Computed values

1. decomposition of adsorbed Mo(PF3)4 to adsorbed Mo(PF3)3 and adsorbed PF3 on the Mo(110) surface: harmonic transition-state theory on r2SCAN+rVV10//rev-vdW-DF2 (remark: the same calculation in rev-vdW-DF2 missed its lab check on barriers; an earlier saddle may be higher) log10 k_f(200 °C) in s⁻¹ 8.7, log10 k_f(300 °C) in s⁻¹ 9.3, log10 k_f(400 °C) in s⁻¹ 9.8, log10 of the reverse rate constant in s⁻¹ at 300 °C, per site at unit coverages 1.9
2. reaction Ru(C2H5)Cp(CO)* → Ru(C2H5)(CO)* + (Cp)* on Ru(0001): harmonic transition-state theory on r2SCAN+rVV10//rev-vdW-DF2 (remark: the same calculation in rev-vdW-DF2 missed its lab check on barriers; DFT didn't follow the whole path) log10 k_f(200 °C) in s⁻¹ 7.2, log10 k_f(300 °C) in s⁻¹ 8.3, log10 k_f(400 °C) in s⁻¹ 9.1, log10 of the reverse rate constant in s⁻¹ at 300 °C, per site at unit coverages 0.2